Calculated properties

PBEsol run on ordered In0.6Ga0.4N [Imm2] (remark: without LO-TO splitting) finished: highest zone-center phonon = 643 cm⁻¹
r2SCAN+SOC run on Nb6MoRh [Cmmm] finished: volume = 17.0 Å³ per atom
r2SCAN run on CdZn3Se3Te [R3m] finished: lowest optical phonon at the zone centre (negative if imaginary) = 52.47 cm⁻¹
PET-OMAD-S (machine-learned potential) run on ordered TiSi0.5Ge0.5 [P2/m] (remark: without LO-TO splitting) finished: highest zone-center phonon = 358 cm⁻¹
HSE06 run on Mg3GaO [Pm-3m] finished: formation energy = -0.99 eV per atom
PBEsol+DMFT run on LaRuNAs [P4/nmm] finished: largest lasting moment of a d shell in the paramagnet = 0.066 μB, largest instantaneous moment of a d shell = 1.437 μB, mass enhancement of the quasiparticles = 1.078
GFN1-xTB (tight binding) run on Sn2GeSi [C2] (remark: without LO-TO splitting) finished: highest zone-center phonon = 456 cm⁻¹
r2SCAN run on MgCd4Hg3Te8 [P3m1] (remark: without LO-TO splitting) finished: highest zone-center phonon = 259 cm⁻¹
WC run on BaMg2SbBi [P3m1] finished: volume = 32.6 Å³ per atom
PBEsol run on SrTi2Ir3 [P4/mmm], with the lattice vectors of LaTi2Ir3 finished: density of states within about 0.2 eV of the Fermi level = 0.616 states/eV per atom
PBEsol run on SrCaAg2P2 [P-3m1] (remark: doubtful: the gap is so narrow that the bands may be crossed or inverted) finished: calculated smallest direct gap = 0.207 eV
PBEsol run on Mg3Y2Mn [P4/mmm] finished: lowest optical phonon at the zone centre (negative if imaginary) = 80.54 cm⁻¹